First-principles data

## MgScN (P42/mmc)
r2SCAN results
magnetic moment: 0.00 μ_B/atom

## Ru2Pd3Sb5 (C2/m, no. 12)
r2SCAN+rVV10 results
magnetic moment: 0.00 μ_B/atom

## CaAgSe2 (R3m)
r2SCAN results
magnetic moment: 0.00 μ_B/atom

## Ta2Au2Ge (P2_1/m, no. 11)
r2SCAN results
magnetic moment: 0.00 μ_B/atom

## Ba2MoTcO6 (Fm-3m, no. 225)
r2SCAN results
magnetic moment: 0.10 μ_B/atom

## W4MnSi2 (Cmmm, no. 65)
r2SCAN results
magnetic moment: 0.00 μ_B/atom

## Cu2Mo2Te5 (P-3, no. 147)
r2SCAN+rVV10 results
magnetic moment: 0.00 μ_B/atom

## Au2RuO5 (P21/c)
r2SCAN results
magnetic moment: 0.00 μ_B/atom

## CuCd2AlSe4 (I-42m, no. 121)
r2SCAN results
magnetic moment: 0.00 μ_B/atom

## VSnAs2 (Pmmn, no. 59)
r2SCAN+rVV10 results
magnetic moment: 0.00 μ_B/atom

## Ba3Zr2O6 (I4/mmm, no. 139)
r2SCAN results
magnetic moment: 0.00 μ_B/atom

## CaRuO4 (I41/amd)
r2SCAN results
magnetic moment: 0.00 μ_B/atom

## Sr2AlAsO6 (P6_3mc, no. 186)
r2SCAN results
magnetic moment: 0.00 μ_B/atom

## Cu3MoO3 (Pmm2)
r2SCAN results
magnetic moment: 0.00 μ_B/atom

## BeO (P63/mmc)
r2SCAN results
magnetic moment: 0.00 μ_B/atom

## LiCl (lithium chloride) (I-43d, no. 220)
r2SCAN+rVV10 results
magnetic moment: 0.00 μ_B/atom

## LuYMnAl3 (P6_3mc, no. 186)
r2SCAN results
remark: the magnetic order is undecided
magnetic moment: 0.58 μ_B/atom

## Pr2Cd3Sb4 (P2_1/m, no. 11)
r2SCAN+rVV10 results
remark: 4f moments left out
magnetic moment: 0.00 μ_B/atom

## ThVO3 (Pnma)
r2SCAN+U results
magnetic moment: 0.00 μ_B/atom

## LaVF7 (P-1)
r2SCAN+U+rVV10 results
remark: the magnetic order is undecided
magnetic moment: 0.11 μ_B/atom

## InGe14As (F-43m, no. 216)
r2SCAN results
magnetic moment: 0.00 μ_B/atom

## Li2Ti3VN6 (C2/m)
r2SCAN results
remark: the magnetic order is undecided
magnetic moment: 0.00 μ_B/atom

## AuCrSnTe5 (Cm)
r2SCAN+rVV10 results
magnetic moment: 0.00 μ_B/atom

## CoMoF5 (P-1, no. 2)
r2SCAN+U results
magnetic moment: 0.00 μ_B/atom

## ThSb (Pm-3m)
r2SCAN results
remark: the magnetic order is undecided
magnetic moment: 0.35 μ_B/atom

## Cu2ReCl6 (P-31c, no. 163)
r2SCAN+rVV10 results
magnetic moment: 0.00 μ_B/atom

## PON (phosphorus oxynitride) (P1, no. 1)
r2SCAN results
magnetic moment: 0.00 μ_B/atom

## Cr2MnAs2 (C2/m, no. 12)
r2SCAN+rVV10 results
magnetic moment: 0.00 μ_B/atom

## Rb3AsTeS3 (Pnma, no. 62)
r2SCAN results
magnetic moment: 0.00 μ_B/atom

## La2YRhO6 (C2/c)
r2SCAN+rVV10 results
magnetic moment: 0.00 μ_B/atom

## CsRuO4(O2)Cl (P1, no. 1)
r2SCAN results
remark: the magnetic order is undecided
magnetic moment: 0.00 μ_B/atom

## V5S8 (pentavanadium octasulfide) (C2/m, no. 12)
r2SCAN results
magnetic moment: 0.00 μ_B/atom